formula	space group	method	result	lab value
orthorhombic TaLiO3	No. 63	DFT-HSE06	electronic dielectric constant 4.54; refractive index n 2.13; birefringence magnitude 0.033; normal-incidence reflectance below the band gap 0.131; α_e 7.00 Å³ per formula unit	TaLiO3 (R3c): electronic permittivity 4.527 (single crystal, along c, 300 K, polarized infrared reflectivity), refractive index 2.18 (at 633 nm, zero field), size of the birefringence 0.002 (stoichiometric, negative sign)
monoclinic CrP2O8	No. 15	DFT-HSE06	electronic dielectric constant 3.58; refractive index n 1.89; birefringence magnitude 0.251; normal-incidence reflectance below the band gap 0.095; α_e 15.6 Å³ per formula unit	-
InAlSnF6	Cm	r²SCAN and r²SCAN+rVV10	electronic dielectric constant 3.08; lattice contribution to the permittivity ε_latt 15.0; refractive index n 1.75; birefringence magnitude 0.072; normal-incidence reflectance below the band gap 0.075; α_e 13.2 Å³ per formula unit	-
orthorhombic CuInO5P	No. 62	r²SCAN and HSE06	electronic dielectric constant 3.30; lattice contribution to the permittivity ε_latt 5.06; refractive index n 1.82; birefringence magnitude 0.070; normal-incidence reflectance below the band gap 0.084; α_e 9.83 Å³ per formula unit	-